First-principles data

TaBrCl [P3m1] by LDA => density of states within about 0.2 eV of the Fermi energy 0.396 states/eV per atom, Fermi velocity averaged over the Fermi surface 5.549 10⁵ m/s, G$_{Hill}$ 13.69 GPa, E$_{VRH}$ 37.87 GPa, single-crystal elastic constant C11 154.3 GPa, single-crystal elastic constant C12 94.06 GPa
La2FeZnO6 [R-3] by GGA-PBEsol => unit cell dimension a 5.504 angstrom, c lattice constant 13.06 angstrom, ρ 7.200 g/cm^3, nearest-neighbor distance averaged over all atoms 1.997 angstrom
Be$_2$HgSSe$_2$ [#36] by r²SCAN (remark: without LO-TO splitting) => highest Γ-point phonon frequency 524 cm^-1
ordered Sn$_{0.5}$Si$_{0.5}$O$_2$ [#13] by WC => theoretical band-gap energy 2.50 eV
NaCdP [#216] by HSE => average volume per atom 21.7 Å3/atom
V$_2$TaNbC$_4$ [#25] by vdW-DF3-opt1 => density of states within about 0.2 eV of the Fermi energy 0.470 states/eV per atom
LiIn$_5$ [#123] by HSE (remark: doubtful: it relaxed to a cell whose proportions differ from the given one's by over 8%) => density of states within about 0.2 eV of the Fermi energy 0.330 states/eV per atom
Sr$_3$Ti$_2$ZrO$_9$ [#164], -1.2% biaxial strain in the (0001) plane by GGA-PBEsol => frequency of the lowest Γ-point optical mode (negative values denote imaginary frequencies) -55.03 cm^-1, ⟨ε$_∞$⟩ 5.613, long-wavelength index of refraction (isotropic average) 2.369, refractive index difference n$_e$ − n$_o$ 0.014
HfPb$_2$ [#11] by HSE => theoretical band-gap energy 0.00 eV
Fr$_2$Tl$_2$I$_3$Br [#6], +2% uniaxial strain along [001], other dimensions held by HSE => nearest-neighbor distance averaged over all atoms 3.628 angstrom, minimum first-shell distance around Tl 3.576 angstrom, distance from Tl to its farthest first-shell neighbor 3.705 angstrom
SrYAgSSe$_2$ [#63] by GGA-PBEsol (remark: without LO-TO splitting) => highest Γ-point phonon frequency 258 cm^-1
ordered Mg$_{0.6}$Hg$_{0.4}$Te [#160] by r²SCAN => formation energy from the elements -0.71 eV per atom
BiSAt [P21/m], +3% uniaxial strain along [100] by PET-MAD-S 1.6+D3(BJ) (machine-learned potential) => ΔE vs. the undeformed cell 1.008 meV/atom, σ (uniaxial, tension positive) 0.298 GPa
Ba2GdTaO6 [Fm-3m], on the lattice of Ba2ScTaO6 by GGA-PBEsol => nearest-neighbor distance averaged over all atoms 2.155 angstrom, mean distance d$_{avg}$ of the 6 nearest atoms from the Gd site 2.157 angstrom
SbRh$_3$ [#221], +2.4% biaxial strain in the (001) plane, other dimensions held by OFR2 => density of states within about 0.2 eV of the Fermi energy 0.571 states/eV per atom, Fermi velocity averaged over the Fermi surface 3.210 10⁵ m/s, ΔE vs. the undeformed cell 24.81 meV/atom, average of the two in-plane principal stresses (tension taken as positive) 10.96 GPa
BaCuAs2 [Cmcm], -1.5% biaxial strain in the (001) plane by PET-MAD-S 1.6 (machine-learned potential) => average volume per atom 22.3 Å3/atom
CrPd2Ni3P3 [Amm2] by PBEsol+SOC => net magnetic moment μ 0.18 μB per atom
Hf2S [P63/mmc], +2.4% uniaxial strain along [11-20], other dimensions held by SevenNet-l3i5 (machine-learned potential) => frequency of the lowest Γ-point optical mode (negative values denote imaginary frequencies) 46.80 cm^-1
ordered ZrSi$_{0.25}$Ge$_{1.75}$ [#8] by r2SCAN+SOC => density of states within about 0.4 eV of the Fermi energy 0.293 states/eV per atom, mixing energy relative to ZrSi$_2$ and ZrGe$_2$ in the Cmcm structure 5.942 meV/atom
WZnAl$_2$ [#119] by GGA-PBEsol => density of states within about 0.2 eV of the Fermi energy 0.142 states/eV per atom
Ba$_2$SnBiO$_6$ [#225] by vdW-DF-cx => density of states within about 0.2 eV of the Fermi energy 0.116 states/eV per atom
Co$_2$Al$_2$Si [#164], -1% uniaxial strain along [0001] by MACE-MPA-0 (machine-learned potential) => ΔE vs. the undeformed cell 1.181 meV/atom, σ (uniaxial, tension positive) -2.948 GPa
Zr$_8$In [#139] by PET-OMat-S (machine-learned potential) => formation energy from the elements -0.09 eV per atom
Cd2Zn3S3Se2 [Imm2] by optB88-vdW => average volume per atom 23.6 Å3/atom